formula; system; theory; remark; result
amorphous In-Ga-Zn oxide (In:Ga:Zn = 2:1:1); "O atom (neighbours Ga at 2.03 Å (which has 5 O), In at 2.03 Å (4 O), In at 2.14 Å (5 O), In at 2.39 Å (7 O); 2.75 Å from the defect) at an O vacancy (charge +2; the missing O was bonded to 3 In and 1 Zn; nearest metals In at 2.4 Å, Zn at 2.5 Å, In at 2.6 Å, In at 2.6 Å and In at 3.4 Å), 1 eV broadening, energy scale calibrated to ZnO's measured peak"; r2SCAN with half a core hole; "such values missed their lab check; a learned potential made the glass"; "E_onset (O K-edge, σ = 0.25 Mb) 531.02 eV; spectral centroid Ec of the oxygen K-edge absorption in the range 528 to 548 eV 538.93 eV; E_peak (O K-edge XAS, peak 1 of 4) 532.5 eV; position of the 2nd of 4 oxygen K-edge absorption peaks 535.0 eV; energy position of peak 3 of 4 in the O K-edge absorption spectrum 540.3 eV; O K-edge XANES peak energy (peak 4 of 4) 547.5 eV"
a-InGaZnO4 (low density, 5.24 g/cc); O atom (neighbours Ga at 1.87 Å (which has 4 O), Ga at 1.94 Å (5 O), Zn at 1.99 Å (4 O)), defect-free, quenched sample 2, 1 eV broadening, energy scale calibrated to ZnO's measured peak; r2SCAN with a full core hole; "such values missed their lab check; a learned potential made the glass"; "E_onset (O K-edge, σ = 0.25 Mb) 531.93 eV; spectral centroid Ec of the oxygen K-edge absorption in the range 528 to 548 eV 538.90 eV; E_peak (O K-edge XAS, peak 1 of 4) 534.1 eV; position of the 2nd of 4 oxygen K-edge absorption peaks 536.6 eV; energy position of peak 3 of 4 in the O K-edge absorption spectrum 541.1 eV; O K-edge XANES peak energy (peak 4 of 4) 545.3 eV"
amorphous indium gallium zinc oxide with an atomic ratio of In:Ga:Zn = 3:1:1; "O atom (neighbours Ga at 1.83 Å (which has 4 O), Zn at 1.86 Å (4 O), In at 2.04 Å (5 O); 3.11 Å from the defect) at an O vacancy (charge 0; the missing O was bonded to 1 In and 3 Zn; nearest metals In at 1.2 Å, Zn at 2.0 Å, Zn at 2.4 Å, Zn at 2.8 Å and Zn at 3.3 Å), 1 eV broadening, energy scale calibrated to ZnO's measured peak"; LAK with a full core hole on r2SCAN geometries; "such values missed their lab check; a learned potential made the glass"; "E_onset (O K-edge, σ = 0.25 Mb) 532.29 eV; spectral centroid Ec of the oxygen K-edge absorption in the range 528 to 548 eV 538.64 eV; energy of the absorption maximum in the single-peaked O K-edge spectrum 536.2 eV"
amorphous indium gallium zinc oxide with an atomic ratio of In:Ga:Zn = 2:1:2; O atom (neighbours Zn at 1.91 Å (which has 4 O), In at 2.14 Å (5 O), In at 2.21 Å (6 O), Zn at 2.24 Å (5 O)), defect-free, quenched sample 2, 1 eV broadening, energy scale calibrated to ZnO's measured peak; LAK with a full core hole on r2SCAN geometries; "such values missed their lab check; a learned potential made the glass"; "E_onset (O K-edge, σ = 0.25 Mb) 531.46 eV; spectral centroid Ec of the oxygen K-edge absorption in the range 528 to 548 eV 538.31 eV; E_peak (O K-edge XAS, peak 1 of 3) 534.0 eV; position of the 2nd of 3 oxygen K-edge absorption peaks 536.5 eV; energy position of peak 3 of 3 in the O K-edge absorption spectrum 539.6 eV"
amorphous indium gallium zinc oxide with an atomic ratio of In:Ga:Zn = 1:1:4; "O atom (neighbours Zn at 1.92 Å (which has 4 O), Zn at 1.95 Å (4 O), In at 2.15 Å (6 O); 2.3 Å from the defect) at an O vacancy (charge +2; the missing O was bonded to 2 In, 1 Ga and 1 Zn; nearest metals In at 1.9 Å, Zn at 2.0 Å, Ga at 2.4 Å, In at 2.6 Å and Zn at 3.2 Å), 1 eV broadening, energy scale calibrated to ZnO's measured peak"; r2SCAN with half a core hole; "such values missed their lab check; a learned potential made the glass"; "E_onset (O K-edge, σ = 0.25 Mb) 531.33 eV; spectral centroid Ec of the oxygen K-edge absorption in the range 528 to 548 eV 538.46 eV; E_peak (O K-edge XAS, peak 1 of 2) 533.5 eV; position of the 2nd of 2 oxygen K-edge absorption peaks 541.3 eV"
amorphous In-Ga-Zn oxide (In:Ga:Zn = 1:1:2); "O atom (neighbours Zn at 1.94 Å (which has 4 O), Ga at 1.98 Å (4 O), In at 2.24 Å (5 O), In at 2.32 Å (6 O); 2.32 Å from the defect) at an O vacancy (charge +2; the missing O was bonded to 2 Ga and 1 Zn; nearest metals Ga at 2.1 Å, Zn at 2.4 Å, Zn at 3.1 Å, Ga at 3.2 Å and Zn at 3.5 Å), 1 eV broadening, energy scale calibrated to ZnO's measured peak"; r2SCAN with a full core hole; "such values missed their lab check; a learned potential made the glass"; "E_onset (O K-edge, σ = 0.25 Mb) 532.10 eV; spectral centroid Ec of the oxygen K-edge absorption in the range 528 to 548 eV 538.32 eV; E_peak (O K-edge XAS, peak 1 of 2) 533.5 eV; position of the 2nd of 2 oxygen K-edge absorption peaks 539.3 eV"
amorphous In-Ga-Zn oxide (In:Ga:Zn = 4:1:1); O atom (neighbours In at 2.02 Å (which has 4 O), In at 2.06 Å (5 O), In at 2.23 Å (6 O)), defect-free, quenched sample 1, 1 eV broadening, energy scale calibrated to ZnO's measured peak; r2SCAN with a full core hole; "such values missed their lab check; a learned potential made the glass"; "E_onset (O K-edge, σ = 0.25 Mb) 530.93 eV; spectral centroid Ec of the oxygen K-edge absorption in the range 528 to 548 eV 538.07 eV; E_peak (O K-edge XAS, peak 1 of 4) 533.1 eV; position of the 2nd of 4 oxygen K-edge absorption peaks 534.5 eV; energy position of peak 3 of 4 in the O K-edge absorption spectrum 536.6 eV; O K-edge XANES peak energy (peak 4 of 4) 543.6 eV"
amorphous indium gallium zinc oxide with an atomic ratio of In:Ga:Zn = 4:2:3; O atom (neighbours In at 2.05 Å (which has 5 O), In at 2.10 Å (5 O), In at 2.11 Å (6 O)), defect-free, quenched sample 2, 1 eV broadening, energy scale calibrated to ZnO's measured peak; r2SCAN with a full core hole; "such values missed their lab check; a learned potential made the glass"; "E_onset (O K-edge, σ = 0.25 Mb) 531.47 eV; spectral centroid Ec of the oxygen K-edge absorption in the range 528 to 548 eV 538.29 eV; E_peak (O K-edge XAS, peak 1 of 2) 532.9 eV; position of the 2nd of 2 oxygen K-edge absorption peaks 536.9 eV"
amorphous In-Ga-Zn oxide (In:Ga:Zn = 5:1:6); O atom (neighbours Ga at 1.82 Å (which has 4 O), Zn at 1.90 Å (4 O), Zn at 1.95 Å (5 O)), defect-free, quenched sample 2, 1 eV broadening, energy scale calibrated to ZnO's measured peak; LAK with a full core hole on r2SCAN geometries; "such values missed their lab check; a learned potential made the glass"; "E_onset (O K-edge, σ = 0.25 Mb) 532.06 eV; spectral centroid Ec of the oxygen K-edge absorption in the range 528 to 548 eV 538.67 eV; E_peak (O K-edge XAS, peak 1 of 3) 534.6 eV; position of the 2nd of 3 oxygen K-edge absorption peaks 537.1 eV; energy position of peak 3 of 3 in the O K-edge absorption spectrum 538.4 eV"
non-crystalline In-Zn oxide of metal composition In:Zn = 1:1; "O atom (neighbours Zn at 1.96 Å (which has 4 O), In at 2.12 Å (5 O), In at 2.13 Å (5 O), In at 2.23 Å (5 O); 3.53 Å from the defect) at an O vacancy (charge +2; the missing O was bonded to 4 In; nearest metals In at 1.8 Å, In at 2.3 Å, In at 2.7 Å, In at 2.7 Å and In at 3.4 Å), 1 eV broadening, energy scale calibrated to ZnO's measured peak"; r2SCAN with a full core hole; "such values missed their lab check; a learned potential made the glass; the structure isn't a minimum in HSE06; includes a lasting rearrangement of the glass"; "E_onset (O K-edge, σ = 0.25 Mb) 531.94 eV; spectral centroid Ec of the oxygen K-edge absorption in the range 528 to 548 eV 538.48 eV; E_peak (O K-edge XAS, peak 1 of 2) 533.5 eV; position of the 2nd of 2 oxygen K-edge absorption peaks 537.9 eV"
amorphous In-Ga oxide (In:Ga = 1:1); O atom (neighbours Ga at 1.84 Å (which has 4 O), Ga at 1.86 Å (4 O), In at 2.17 Å (5 O)), defect-free, quenched sample 3, 1 eV broadening, energy scale calibrated to ZnO's measured peak; r2SCAN with a full core hole; "such values missed their lab check; a learned potential made the glass"; "E_onset (O K-edge, σ = 0.25 Mb) 532.36 eV; spectral centroid Ec of the oxygen K-edge absorption in the range 528 to 548 eV 538.59 eV; energy of the absorption maximum in the single-peaked O K-edge spectrum 534.4 eV"
amorphous indium gallium zinc oxide with an atomic ratio of In:Ga:Zn = 3:1:2; O atom (neighbours Zn at 1.96 Å (which has 4 O), In at 2.07 Å (5 O), In at 2.34 Å (6 O)), defect-free, quenched sample 3, 1 eV broadening, energy scale calibrated to ZnO's measured peak; r2SCAN with half a core hole; "such values missed their lab check; a learned potential made the glass"; "E_onset (O K-edge, σ = 0.25 Mb) 530.55 eV; spectral centroid Ec of the oxygen K-edge absorption in the range 528 to 548 eV 538.16 eV; E_peak (O K-edge XAS, peak 1 of 3) 532.7 eV; position of the 2nd of 3 oxygen K-edge absorption peaks 536.9 eV; energy position of peak 3 of 3 in the O K-edge absorption spectrum 543.0 eV"
amorphous indium gallium zinc oxide with an atomic ratio of In:Ga:Zn = 5:1:3; O atom (neighbours Ga at 1.82 Å (which has 4 O), Ga at 1.83 Å (4 O), Zn at 2.05 Å (5 O)), defect-free, quenched sample 2, 1 eV broadening, energy scale calibrated to ZnO's measured peak; LAK with a full core hole on r2SCAN geometries; "such values missed their lab check; a learned potential made the glass"; "E_onset (O K-edge, σ = 0.25 Mb) 532.54 eV; spectral centroid Ec of the oxygen K-edge absorption in the range 528 to 548 eV 538.61 eV; energy of the absorption maximum in the single-peaked O K-edge spectrum 536.2 eV"